DFT results

amorphous InGaZnO4 (cooled at 3 K/ps), In atom (bonded to 6 O at 2.08 to 2.36 Å), defect-free, quenched sample 1; r2SCAN with semicore states (remark: such values missed their lab check, which had only other elements; a learned potential made the glass; the sign means little, as η is near 1); indium-115 quadrupolar coupling C_Q 256 MHz